compound, symmetry, case, method, remark, result
clean Ge(001)-(2×1) surface, -, "reaction SnH4(g) → SnH3* + H* (dissociative adsorption; SnH3 goes to the Ge atom and H to the Sn atom) at neighbouring atoms of two dimers in one row (bare Ge and bare Sn), 2.56 nm² simulation cell", RPBE//r²SCAN+rVV10, not checked against measurements, "pre-reaction adsorption energy, negative when bound -0.01 eV; reaction energy from separated reactants to product 0.75 eV; reaction energy for the lowest-energy site found, from separated reactants to product -0.63 eV"
"Si0.5Ge0.5(100), with OH on each dimer's Si and H on its Ge, on alternate sides of the row", -, "reaction O-H* + Ti(NMe2)4 → O-Ti(NMe2)3* + HNMe2 (first ligand exchange), 1.22 nm² simulation cell", r²SCAN+rVV10, not checked against measurements; one random arrangement of the alloy, "pre-reaction adsorption energy, negative when bound -0.95 eV; ΔE_rxn from the separated reactants to the separated products -1.46 eV; reaction energy ΔE, separated reactants → adsorbed products (before desorption) -1.79 eV; desorption energy of the gas-phase product 0.33 eV"
3C-SiC, F-43m, "Al on Si's site next to B on Si's site, 3C polytype, charge -1, spin 1/2, about Cs symmetry, nucleus: Al with 4 C at 1.96 to 2.12 Å, part of the defect, 2.12 Å from the atom with the most spin", DD-PBE0 on HSE06 geometries, -, quadrupole coupling constant CQ(²⁷Al) 12.2 MHz; Voronoi spin population of the atom 0.060 electrons
a shorted capacitor of tetragonal (P4mm) PbTiO3 (001) between RuO2-ended SrRuO3(001) electrodes, -, "17 cation planes thick, ending in PbO, cubic perovskite SrRuO3 strained to fit the film, abrupt single-domain model, with Ca in place of all the outermost cations at its top interface, polarized away from the top interface, planes counted from the interface that the polarization points away from", r²SCAN+rVV10, not checked against measurements, Fermi-level density of states of cation layer 7 2.8e-06 per eV per cation; Fermi-level density of states of cation layer 8 6.1e-07 per eV per cation; Fermi-level density of states of cation layer 9 2.8e-07 per eV per cation; Fermi-level density of states of cation layer 10 1.8e-06 per eV per cation; Fermi-level density of states of cation layer 11 9.2e-07 per eV per cation; Fermi-level density of states of cation layer 12 4.4e-05 per eV per cation
amorphous indium gallium zinc oxide with an atomic ratio of In:Ga:Zn = 2:1:1, -, "O atom (bonded to 2 In and 1 Ga; 3.02 Å from the defect) at interstitial H (charge -1; as a hydroxyl; nearest metals Zn at 2.4 Å, Zn at 2.4 Å, Ga at 2.8 Å, In at 2.9 Å and Ga at 3.0 Å)", DFT (r2SCAN), "such values missed their lab check; a learned potential made the glass; it may ionize in a larger cell; metals trap two of the electrons, and in HSE06 such forms are almost never as stable as charge +1", ¹⁷O quadrupolar coupling constant C_Q 5.42 MHz; asymmetry parameter of the nuclear quadrupole interaction 0.23
divanadium nitride, P-31m, "vacancy-mediated Si diffusion, substituting for V, as a complex with a vacant V site", DFT (r2SCAN), not checked against measurements; activation energies built on it missed their lab check, "activation energy for migration in the [001] direction 2.75 eV; Em (3D), upper bound 2.86 eV; energy of the highest solute–vacancy exchange transition state above the lowest-energy solute–vacancy pair 2.59 eV"
ScPtGa, Pnma, -, DFT (r2SCAN), not checked against measurements, electron-phonon interaction constant lambda 0.499; λtr along the a axis 0.607; λtr (∥ b) 0.493; λtr along the c axis 0.489; logarithmically averaged phonon energy ħω_log 10.5 meV
a bilayer of GaSe-type GaInS2 (S-Ga-In-S from the bottom) midway between AbbA BccB and AbbA CaaC stacking, -, "sites lettered from the bottom, anions in capitals", rev-vdW-DF2, not checked against measurements, ΔE_stack w.r.t. AbbA BccB 17.82 meV per unit cell; interlayer separation measured between the facing planes of atoms 3.150 angstrom; electrostatic potential jump from the vacuum below to the vacuum above -631.0 mV
"α-quartz SiO2(10-10) with 7.6 vicinal silanols per nm², after adsorbing 0.8 HF per nm²", -, "removal of one surface atom as H2O(g), in-plane supercell area: 1.31 nm2", rev-vdW-DF2//r²SCAN+rVV10, not checked against measurements; an upper bound, "lowest removal energy found among the sites, with any ligands supplied by the surface 0.61 eV"
monoclinic ZrO2, P21/c, "Cl on O's site next to Mg on Zr's site, in its lowest form at each charge", DD-r²SCAN, "the supercell may bias an open shell's anisotropy; unreliable, as a carrier is only weakly bound; not checked against measurements", "dΔE_f/dε for (001) in-plane biaxial strain (positive in tension), q = -2, εF = 0 at the VBM -193 meV/%; dE_f/dε (uniaxial stress ∥ [100], tensile ε > 0, q = -2, EF = E_VBM) -132 meV/%"
sp²-bonded amorphous BN, -, "reaction B-N + H2S → B-SH + H-N of one molecule with one B-N bond, representative scissile bond of 1.51 Å, attacked B center 3-fold coordinated by N, departing N 3-fold by B, angled 102° and 125° from that bond", r²SCAN+rVV10, "barely checked against measurements; the glass is a bond-switching model; probably about 0.2 eV too low, to judge by coupled cluster on molecules; the highest of 3 saddles; a higher saddle may lie on the way", saddle-point energy (isolated molecule + pristine glass taken as zero) 2.87 eV; activation energy Ea from the lowest-energy pre-reaction state at the bond 3.03 eV
zinc-blende GaAs, F-43m, "Cu on Ga's site next to Ga on As's site, in its lowest form at each charge", DD-r²SCAN, the spin is unsure, lowest principal value of the force dipole tensor at defect charge q = 0 (positive when it dilates the crystal) -6.7 eV; intermediate eigenvalue of the elastic dipole tensor in charge state 0 (positive for lattice expansion) -0.9 eV; largest eigenvalue of the defect force-dipole tensor at charge 0 (positive when the defect expands the lattice) 7.7 eV
the reaction BH3* → BH2* + H* on Mo(321) precovered with 6.3 I per nm², -, 1.11 nm² cell, RPBE//rev-vdW-DF2, any barrier to entering the layer is left out, "Ea,app (from the gas-phase reactant) -1.18 eV"
perovskite LaLuO3, -, "(110) film at -2% biaxial strain, space group Pnma, pseudocubic axes a ≤ b", PBEsol on r²SCAN+rVV10 geometries, this method missed its lab check, "ε∞,aa 4.73; ε^∞_bb 4.73; cc component of the high-frequency dielectric tensor ε∞ 4.52"
MoP, P-6m2, "free-standing 1.13 nm thick (11-20) film, 7 atomic layers, with 5.6 F atoms/nm² adsorbed in an ordered layer on the top face", PBEsol on rescaled r²SCAN geometries, functionals differ widely on its moments, max. site magnetic moment 0.00 Bohr magnetons
"Pca2_1 HfO2:(Y,Ce) with 6.25% Y and 3.12% Ce on the cation sublattice and 1.56% charge-compensating V_O on the O sublattice", -, "zero external stress, one Hf29Y2CeO63 SQS supercell, one domain, index 1 for the long axis and 3 for the polar axis, pointing along P relative to fluorite", DFT (PBEsol), not checked against measurements, stress-form piezoelectric constant (e33) -1.25 C/m2; stress-form piezoelectric constant (e31) -1.23 C/m2; stress-form piezoelectric constant (e32) -1.35 C/m2; stress-form piezoelectric constant (e15) -0.14 C/m2; stress-form piezoelectric constant (e24) 0.65 C/m2
"interstitial Ag impurity in hydrogenated silicon carbonitride dielectric (amorphous SiCN:H, [H] = 39 at.%)", -, "charge state q = 0, arithmetic mean over cells", DD-PBE0 on r²SCAN geometries, not checked against measurements; the glass is a bond-switching model, "effective migration barrier over 10 Å, measured from the lowest site 0.72 eV"
V2AlC, P63/mmc, B trapped at a vacancy of C, PBEsol on rescaled r²SCAN geometries, not checked against measurements, base-10 logarithm of the number of vacancies per host atom needed to bind half of the boron atoms at 100 °C -48.7; base-10 logarithm of the number of vacancies per host atom needed to bind half of the boron atoms at 400 °C -26.8; base-10 logarithm of the number of vacancies per host atom needed to bind half of the boron atoms at 800 °C -16.7
Hf(N(CH3)2)3 adsorbed on Si-terminated HfSi(210) (axes b < c < a), -, -, rev-vdW-DF2, -, net atoms-in-molecules (AIM) charge of the adsorbate 0.09 e; change in work function due to adsorption of one adsorbate per 2.14 nm² -0.81 eV; wavenumber of the stiffest harmonic adsorbate mode 3022 cm-1
an extra Ru atom in amorphous ZrSiO4, -, "charge -1, Fermi level at mid-gap, mean over cells' lowest sites", HSE06 on r²SCAN geometries, not checked against measurements; a learned potential made the glass, solution energy with a gas-phase Ru atom as reference -0.57 eV
rutile SnO2, P42/mnm, "Ga on Sn's site next to Nb on Sn's site, charge +1, spin 1/2, about Cs symmetry, nucleus: Sn with 6 O at 2.02 to 2.21 Å, 2.21 Å from the atom with the most spin, mean of 2 alike", hybrid DFT (HSE06), the isotropic part lacks core polarization, principal ¹¹⁹Sn hyperfine coupling constant of smallest magnitude 96.4 MHz; intermediate-magnitude principal value of the ¹¹⁹Sn hyperfine tensor 101 MHz; tin-119 hyperfine tensor eigenvalue with the largest absolute value 115 MHz
NiCl2(10-14) with one added NiCl2 unit, -, "reaction Ni(NMe2)* + Cl* + HNMe2(g) → Ni(NMe2)2* + HCl(g) at the added Ni atom (originally bonded to 4 Cl), 1.44 nm² cell", RPBE//r²SCAN+rVV10, not checked against measurements; its electronic state is in doubt, ΔE of ligand uptake 0.90 eV
amorphous In-Zn oxide (In:Zn = 5:1), -, "In atom (neighbours O at 2.10, 2.12, 2.16, 2.18 and 2.22 Å; nearest metal In at 3.07 Å; 2.37 Å from the defect) at an O vacancy with one H 3.6 Å away (charge 0; as H on metal; the missing O was bonded to 4 In; the metals nearest to the vacant site are In at 2.0 Å, In at 2.2 Å, In at 2.4 Å, In at 2.5 Å and In at 3.5 Å)", LAK on r²SCAN geometries, not checked against measurements; a learned potential made the glass; it may ionize in a larger cell; the isotropic part lacks core polarization; this form is never the stable one in HSE06, isotropic part of the ¹¹⁵In hyperfine tensor 103 MHz; principal ¹¹⁵In hyperfine coupling constant of least magnitude 100 MHz; ¹¹⁵In A-tensor principal value (middle by absolute value) 100 MHz; largest-magnitude eigenvalue of the In-115 hyperfine matrix 108 MHz
transition state of the gas-phase oxidative addition Rh(EtCp) + CH3OH → RhH(CH3O)(EtCp), -, singlet pathway, ωB97X-D3(BJ), -, modulus of the imaginary frequency ω‡ 1286 cm-1; length of the additional Rh-C bond between the two reactants 2.33 angstrom; Mayer bond order (MBO) of the additional Rh–C bond linking the reactants 0.23; length of the additional Rh-H bond between the two reactants 1.88 angstrom; Mayer bond order (MBO) of the additional Rh–H bond linking the reactants 0.22; net Hirshfeld charge on the first reactant moiety 0.10 e
pristine TiN(100), -, "ordered monolayer of the thiol C12H23F3S (R-SH → RS* + ½ H2, R = 12,12,12-trifluorododecyl)", BEEF-vdW on rev-vdW-DF2 geometries, this kind of calculation missed its lab check, "grafting density σ with minimum energy per molecule (σ = 3.2, 3.74 or 4.48) 3.20 molecules/nm²"
short-circuited IrO2(100)/Hf0.5Zr0.5O2(001)/IrO2(100) capacitor with a polar Pca2_1 film and O-terminated electrodes, -, "8 cation planes thick, ordered alloy, rutile IrO2 strained to fit the film, abrupt single-domain model, polarization counted from cubic fluorite, with 1/2 O added and 1/2 H added for each outermost cation at its top interface, polarized away from the top interface", r²SCAN+rVV10, not checked against measurements; the reference film became distorted at an interface; includes any change in the interface's reconstruction, "energy change from the stoichiometric interface relative to O2 and H2 at 0 K, uncorrected -0.85 eV per OH added"
hydroxylated (0001) surface of α-Al2O3 with a bridging OH density of 15.3 nm⁻², -, "C atom (in a molecule with no bond to the surface; bonded to 3 H and C; one of 4 alike) of intact adsorbed Hf(NEtMe)4, areal coverage of 0.73 per square nanometer", r²SCAN ΔSCF on r²SCAN+rVV10 geometries, "its lab check passed, but had no case like this", "EB(C 1s) (adsorbate-free surface E_vac = 0, calibrated to one experimental line) 289.71 eV"
amorphous indium gallium zinc oxide with an atomic ratio of In:Ga:Zn = 3:1:2, -, "In atom (neighbours O at 2.08, 2.08, 2.09, 2.21 and 2.25 Å; nearest metal In at 3.18 Å; 4.88 Å from the defect) at an O vacancy with one H 2.2 Å away (charge 0; as H on metal; the missing O was bonded to 2 In and 1 Ga; the metals nearest to the vacant site are Ga at 1.7 Å, In at 2.0 Å, In at 2.4 Å, Ga at 3.4 Å and Zn at 3.5 Å)", LAK on r²SCAN geometries, not checked against measurements; a learned potential made the glass; the isotropic part lacks core polarization; this form is never the stable one in HSE06, isotropic part of the ¹¹⁵In hyperfine tensor 120 MHz; principal ¹¹⁵In hyperfine coupling constant of least magnitude 115 MHz; ¹¹⁵In A-tensor principal value (middle by absolute value) 116 MHz; largest-magnitude eigenvalue of the In-115 hyperfine matrix 130 MHz
Nb-for-Ru substitution in amorphous Ru50Zr50, -, averaged over sites, DFT (r2SCAN), not checked against measurements; a learned potential made the glass; some hops differ from the host atom's; sites were chosen for an easy hop of the host's atom, "binding energy with an adjacent ruthenium vacancy, positive when binding is favorable -0.33 eV"
gas-phase ion-pair formation e⁻ + GaCl2(NEtMe) → GaCl(NEtMe)⁺ + Cl⁻ + e⁻, -, -, CCSD(T)//ωB97X-D3(BJ), not checked against measurements, thermochemical reaction threshold ΔE(0 K) 7.80 eV
InAlP2, P-4m2, Na on In's site, DD-RSH-CAM, -, dNN(Na–P) at q = +1 2.70 angstrom; off-center displacement of Na (charge state +1) 0.62 angstrom; dNN(Na–P) at q = 0 2.65 angstrom; off-center displacement of Na (charge state 0) 0.23 angstrom; dNN(Na–P) at q = -1 2.61 angstrom; off-center displacement of Na (charge state -1) 0.05 angstrom
wurtzite gallium mononitride, -, "Ru incorporated on the Ga sublattice (Ru_Ga), charge 0, spin 1/2, about Cs symmetry, nucleus: Ga with 4 N at 1.91 to 1.95 Å, 3.25 Å from the atom with the most spin, mean of 2 alike", r²SCAN on HSE06 geometries, the isotropic part lacks core polarization; in a test radical the isotropic part was over 25% off the all-electron value, gallium-69 contact hyperfine constant 22.5 MHz; axial hyperfine coupling constant b of ⁶⁹Ga (with A∥ = a + 2b) 3.24 MHz